With HSE06, we obtain for In7IrSe20 (P1, #1) a calculated electronic band gap of 1.71 eV.

Calculations on RbNi5Sb3 (Cmcm, #63) with r2SCAN yield a B0 of 94 GPa.

With r2SCAN, we obtain for LuCoB4 (Pbam) a net magnetic moment μ of 0.00 μB/atom.

Calculations on Pb2Ti3O8 (C2/m, #12) with r2SCAN+rVV10 yield a D_calc of 6.43 g/cm3, an energy relative to competing phases of 39 meV per atom and a cohesive energy of the solid of 6.11 eV per atom.